First-principles data

* vacancy-compensated In-doped Pca2₁ Hf₀.₅Zr₀.₅O₂, In on 12.5% of cation sites and vacancies on 3.12% of O sites, relaxed lattice parameters and positions (zero stress), one Hf₁₄Zr₁₄In₄O₆₂ SQS, no configurational averaging: r2SCAN+rVV10 unit-cell volume per cation site 33.78 Å3, mean polar off-site displacement of the anion sublattice from fluorite 0.228 Å
* OH-containing amorphous SiO₂ (OH/Si molar ratio 1/6, cell composition Si₃₆O₇₅H₆), one He atom, most stable site in a single supercell, center 2.98 Å from the nearest unperturbed host atom, shortest guest–host distance d(He–O) = 2.98 Å: PBE0-D3(BJ) on r2SCAN+rVV10 geometries (remark: not checked against measurements; the glass is a bond-switching model) solution energy (relative to the free gas, negative if bound) -0.05 eV
* bulk GaN (P63mc) in which oxygen occupies 6.25% of the nitrogen positions (impurity density 2.7×10²¹ cm⁻³), periodic charge-neutral doping, pristine r2SCAN lattice constants, SOC not included: HSE06 on r2SCAN geometries (remark: this method missed its lab check) optical effective mass for E ∥ c (pure host, rigid bands, equal electron count) 0.567 m_0, optical effective mass normal to c of the undoped host at the same electron density in the rigid-band approximation 0.639 m_0
* a-In–Ga–Zn–O with cation ratio In:Ga:Zn = 2:1:1, In atom (with a share of the trapped electrons; neighbours O at 2.10, 2.15, 2.15 and 2.18 Å; nearest metal In at 2.91 Å; 1.9 Å from the defect) at an O vacancy (charge 0; the missing O was bonded to 4 In; nearest metals In at 1.9 Å, In at 2.2 Å, In at 2.6 Å, In at 2.7 Å and Zn at 3.2 Å): HSE06 ΔSCF on r2SCAN geometries (remark: not checked against measurements; a learned potential made the glass) In 3d BE shift vs. mean In BE of the defect-free film -0.48 eV
* C (Fd-3m), interstitial N, neutral, 1 unpaired electron: PBEsol (partly with r2SCAN force constants) + T-matrix and Boltzmann transport (remark: the same calculation in r2SCAN missed its lab check; leaves out scattering by the defect's spin or reorientation; from a small supercell, whose images affect the defect strongly) critical defect concentration for a 10% drop in κ_L at room temperature 2.7e+18 cm^-3, critical defect concentration for a 50% drop in κ_L at room temperature 4.1e+19 cm^-3
* InGaZnO₄ in a low-density amorphous state at 5.24 g/cm³, Zn atom (bonded to 4 O; 3.36 Å from the defect) at an O vacancy (charge +2; the missing O was bonded to 1 Ga and 2 Zn; nearest metals Zn at 2.1 Å, Zn at 3.1 Å, Zn at 3.3 Å, Zn at 3.4 Å and In at 3.4 Å): r²SCAN (remark: such values missed their lab check; a learned potential made the glass; includes a lasting rearrangement of the glass; the sign means little, as η is near 1) ⁶⁷Zn NQCC (C_Q) 25.2 MHz, η (EFG) 0.99
* gas-phase reaction MoF3(OH)2 → MoF3(OH) + OH: a collision-limit estimate on CCSD(T)//PBE0-D3(BJ) (remark: not checked against measurements) upper-limit estimate of log10(k_∞ / s⁻¹) at T = 200 °C -18.4, upper-limit estimate of log10(k_∞ / s⁻¹) at T = 300 °C -11.9, upper-limit estimate of log10(k_∞ / s⁻¹) at T = 400 °C -7.4
* electron-impact cracking of NO₂ gas to NO⁺ + O + 2e⁻: CCSD(T)//ωB97X-D3(BJ) (remark: not checked against measurements) thermochemical reaction threshold ΔE(0 K) 12.22 eV